Simulation summary

Q: What does r2SCAN+rVV10 give for Y3RhNi(010) surface [P21/m] (3.9 Å thick film)?
A: The γ_surf is 1.19 J/m².

Q: What does DFT-PBEsol give for L21 TmAg2In?
A: The calculated E_gap is 0.00 eV.

Task: estimate the r2SCAN+D3(BJ) result for a neutral rubidium self-interstitial in Rb2CdSn [Cmcm] (32-atom supercell, elemental reference states) (remark: doubtful: it includes the strain energy of another functional's geometry).
Answer: E_form 0.92 eV

Q: What does DFT-PBEsol give for Nb8V [I4/mmm]?
A: The bulk modulus is 182 GPa.

Q: What does HSE06+D3(BJ) give for an arsenic atom occupying a tellurium lattice site in In2TeSe [P-6m2] (12.5% As-doped)?
A: The calculated HOMO-LUMO gap is 0.000 eV.

Task: estimate the PET-OMat-S (machine-learned potential) result for MgCuP [F-43m].
Answer: bulk modulus 78 GPa

Task: estimate the DFT (r2SCAN) result for RbNiBr3(11-20) surface [P63/mmc] (14.5 Å thick film) (remark: not the ground state).
Answer: γ_surf 0.16 J/m²

Q: What does r2SCAN+SOC give for IrAu2Zn5 [C2/m]?
A: The electronic density of states near the Fermi level (within about 0.4 eV) is 0.280 states/eV per atom.

Task: estimate the DFT-PBEsol result for the neutral germanium vacancy (site 3 of 3) in Ge5Si7 [P2] (48-atom supercell, Ge-rich conditions).
Answer: E_form 3.30 eV

Q: What does DFT-PBEsol give for the (110) surface of Ti4CoZn3 [P4/mmm] (4.3 Å film)?
A: The magnetic moment per atom is 0.38 Bohr magnetons per atom.

Q: What does r2SCAN+rVV10 give for Bi3GaS3Te2Se [Pm]?
A: The cell volume per atom is 28.7 Å³ per atom.

Task: estimate the revPBE0 result for the neutral manganese vacancy in cubic CsMnCl3 (40-site supercell).
Answer: calculated widest band gap in the vicinity of the Fermi level 3.119 eV, total spin moment per cell 3 μB and largest local magnetic moment (spin contribution) 4.511 μB